DFT results

## fcc-Cu bicrystal with interstitial C at the asymmetric Σ27 (1 -4 1)/(-11 -4 5) interface, 35.4° misorientation, site at rank 1 of 65 in descending stability according to a machine-learned interatomic potential, solute atoms per area 1.23 nm⁻²
RPBE results
remark: not checked against measurements; the solute changed the boundary's structure; includes a gain of the host's own
segregation energy E_seg, referenced to the lowest-energy site in bulk Cu (negative means segregation is favorable): -0.62 eV